Computed values

Cu on Al in CHA-type silica with 1 Ge by the DFT code (rVV10) → CO binding energy 152 kJ/mol, N2 binding energy 75.0 kJ/mol, CO2 binding energy 39.8 kJ/mol, diameter of the largest free sphere (Df) 3.4 angstrom